Simulation summary

the isolated neutral Ca–Hf diatomic system (lowest electronic state found, relative to the separated-atom limit) was studied in scalar-relativistic CCSD(T) (remark: not checked against measurements; lacks spin-orbit coupling, which matters here), where its interatomic potential at 1.6 Å equals 13.75 eV, its interatomic potential at 1.8 Å equals 6.845 eV, its interatomic potential at 2 Å equals 3.664 eV, its interatomic potential at 2.2 Å equals 2.279 eV, its interatomic potential at 2.4 Å equals 1.122 eV and its interatomic potential at 2.6 Å equals 0.489 eV.

Within scalar-relativistic MP2, an isolated pair of neutral B and C atoms (lowest electronic state found, relative to the separate atoms) (remark: not checked against measurements) is found to have an interatomic potential at 0.05 Å of 6367.7 eV, an interatomic potential at 0.07 Å of 4098.9 eV, an interatomic potential at 0.1 Å of 2491.7 eV, an interatomic potential at 0.125 Å of 1784.1 eV, an interatomic potential at 0.15 Å of 1331.3 eV and an interatomic potential at 0.2 Å of 795.9 eV.

the isolated neutral Li–Cr diatomic system (lowest electronic state found, relative to the separated-atom limit) was studied in scalar-relativistic Hartree-Fock (remark: not checked against measurements), where its interatomic potential at 2.2 Å equals 0.477 eV.

the isolated neutral Kr–Rb diatomic system (lowest electronic state found, relative to the separated-atom limit) was studied in scalar-relativistic LDA (remark: not checked against measurements), where its interatomic potential at 2.2 Å equals 3.539 eV, its interatomic potential at 2.4 Å equals 1.720 eV, its interatomic potential at 2.6 Å equals 0.797 eV, its interatomic potential at 2.8 Å equals 0.342 eV, its interatomic potential at 3 Å equals 0.126 eV and its interatomic potential at 3.25 Å equals 0.012 eV.